An O atom (bonded to 3 In and 1 Zn; 3.55 Å from the defect) at an O vacancy holding two H (charge +2; as one H on metal and a hydroxyl; the missing O was bonded to 2 In and 2 Zn; nearest metals Zn at 1.7 Å, Zn at 1.9 Å, In at 2.9 Å, In at 3.4 Å and Ga at 3.5 Å) in melt-quenched amorphous InGaZnO4 (quench rate 270 K/ps) was studied in HSE06 on r²SCAN geometries (remark: such values missed their lab check; a learned potential made the glass; includes a lasting rearrangement of the glass), where its ¹⁷O quadrupolar coupling constant C_Q equals 3.71 MHz. Within HSE06 on r²SCAN geometries, an O atom (bonded to 2 In and 2 Ga at 1.86 to 2.53 Å) in amorphous In-Ga oxide (In:Ga = 1:1) (defect-free, quenched sample 4) (remark: such values missed their lab check; a learned potential made the glass) is found to have a ¹⁷O quadrupolar coupling constant C_Q of 4.10 MHz. Within LAK on r²SCAN geometries, an O atom (bonded to 2 In and 2 Zn; 3.13 Å from the defect) at an O vacancy (charge +2; the missing O was bonded to 4 Zn; nearest metals Zn at 2.2 Å, Zn at 2.3 Å, Zn at 2.5 Å, Zn at 2.6 Å and Zn at 2.7 Å) in amorphous In-Ga-Zn oxide (In:Ga:Zn = 1:3:6) (remark: such values missed their lab check; a learned potential made the glass) is found to have a ¹⁷O quadrupolar coupling constant C_Q of -2.21 MHz. An O atom (bonded to 4 Zn; 3.82 Å from the defect) at interstitial H (charge -1; as H on metal; nearest metals Zn at 1.7 Å, Zn at 1.7 Å, Zn at 2.8 Å, Ga at 2.8 Å and Zn at 3.1 Å) in non-crystalline Ga-Zn oxide of metal composition Ga:Zn = 1:2 was studied in HSE06 on r²SCAN geometries (remark: such values missed their lab check; a learned potential made the glass; usually not the lowest form at this charge), where its ¹⁷O quadrupolar coupling constant C_Q equals 2.49 MHz. An O atom (bonded to 1 In, 1 Ga and 1 Zn; to 1 In, 2 Ga and 1 Zn without the defect; 4.00 Å from the defect) at interstitial H (charge -1; as a hydroxyl; nearest metals Ga at 2.4 Å, In at 2.6 Å, In at 2.7 Å, In at 3.2 Å and In at 3.2 Å) in amorphous oxide with a metal composition of In:Ga:Zn = 2:2:1 was studied in r2SCAN meta-GGA (remark: such values missed their lab check; a learned potential made the glass; metals trap two of the electrons, and in HSE06 such forms are almost never as stable as charge +1; includes a lasting rearrangement of the glass), where its ¹⁷O quadrupolar coupling constant C_Q equals -4.20 MHz and its quadrupolar asymmetry parameter η_Q equals 0.77. An O atom (bonded to 2 In and 2 Zn; to 2 In and 1 Zn without the defect; 3.32 Å from the defect) at interstitial H (charge -1; as a hydroxyl; nearest metals In at 2.5 Å, In at 2.7 Å, Zn at 2.8 Å, Zn at 2.8 Å and In at 2.9 Å) in amorphous oxide with a metal composition of In:Ga:Zn = 2:1:1 was studied in r2SCAN meta-GGA (remark: such values missed their lab check; a learned potential made the glass; the structure isn't a minimum in HSE06; metals trap two of the electrons, and in HSE06 such forms are almost never as stable as charge +1; includes a lasting rearrangement of the glass), where its ¹⁷O quadrupolar coupling constant C_Q equals -1.72 MHz and its quadrupolar asymmetry parameter η_Q equals 0.68. An O atom (bonded to 3 Ga; 2.16 Å from the defect) at interstitial H (charge +1; as a hydroxyl; nearest metals Ga at 2.3 Å, Ga at 2.6 Å, Ga at 2.7 Å, Ga at 2.8 Å and Ga at 2.9 Å) in amorphous Ga2O3 was studied in HSE06 on r²SCAN geometries (remark: such values missed their lab check; a learned potential made the glass; includes a lasting rearrangement of the glass), where its ¹⁷O quadrupolar coupling constant C_Q equals 5.27 MHz. Within HSE06 on r²SCAN geometries, an O atom (bonded to 2 In, 1 Ga and 1 Zn; 3.07 Å from the defect) at an O vacancy (charge 0; the missing O was bonded to 1 Ga and 2 Zn; nearest metals Ga at 1.6 Å, Zn at 1.7 Å, Zn at 1.7 Å, Zn at 3.0 Å and Zn at 3.2 Å) in amorphous oxide with a metal composition of In:Ga:Zn = 5:1:3 (remark: such values missed their lab check; a learned potential made the glass) is found to have a ¹⁷O quadrupolar coupling constant C_Q of 3.24 MHz. An O atom (bonded to 1 In and 3 Zn at 1.95 to 2.11 Å) in non-crystalline In-Zn oxide of metal composition In:Zn = 1:1 (defect-free, quenched sample 3) was studied in LAK on r²SCAN geometries (remark: such values missed their lab check; a learned potential made the glass), where its ¹⁷O quadrupolar coupling constant C_Q equals 2.74 MHz. An O atom (bonded to 3 Ga; 2.53 Å from the defect) at interstitial H (charge +1; as a hydroxyl; nearest metals Ga at 2.5 Å, Ga at 2.5 Å, Ga at 2.7 Å, Ga at 3.3 Å and Ga at 3.5 Å) in non-crystalline In-Ga oxide of metal composition In:Ga = 1:2 was studied in HSE06 on r²SCAN geometries (remark: such values missed their lab check; a learned potential made the glass), where its ¹⁷O quadrupolar coupling constant C_Q equals 6.06 MHz. Within LAK on r²SCAN geometries, an O atom (bonded to 4 In at 2.10 to 2.30 Å) in amorphous In-Ga-Zn oxide (In:Ga:Zn = 10:1:1) (defect-free, quenched sample 3) (remark: such values missed their lab check; a learned potential made the glass) is found to have a ¹⁷O quadrupolar coupling constant C_Q of 2.41 MHz. Within r²SCAN with semicore states, an O atom (bonded to 1 Ga and 3 Zn at 1.87 to 2.11 Å) in amorphous Ga-Zn oxide (Ga:Zn = 1:1) (defect-free, quenched sample 2) (remark: such values missed their lab check; a learned potential made the glass; the sign means little, as η is near 1) is found to have a ¹⁷O quadrupolar coupling constant C_Q of 3.86 MHz. An O atom (bonded to 3 In; 3.45 Å from the defect) at an O vacancy (charge +2; the missing O was bonded to 3 In and 1 Ga; nearest metals Ga at 2.1 Å, In at 2.5 Å, In at 2.5 Å, In at 2.7 Å and In at 3.3 Å) in amorphous oxide with a metal composition of In:Ga:Zn = 3:1:1 was studied in HSE06 on r²SCAN geometries (remark: such values missed their lab check; a learned potential made the glass), where its ¹⁷O quadrupolar coupling constant C_Q equals 4.50 MHz. Within r2SCAN meta-GGA, an O atom (bonded to 4 In; 2.96 Å from the defect) at interstitial H (charge -1; as H on metal; nearest metals Ga at 1.8 Å, In at 1.8 Å, Zn at 2.9 Å, In at 3.0 Å and In at 3.3 Å) in amorphous oxide with a metal composition of In:Ga:Zn = 3:1:2 (remark: such values missed their lab check; a learned potential made the glass; usually not the lowest form at this charge) is found to have a ¹⁷O quadrupolar coupling constant C_Q of 1.29 MHz and a quadrupolar asymmetry parameter η_Q of 0.77.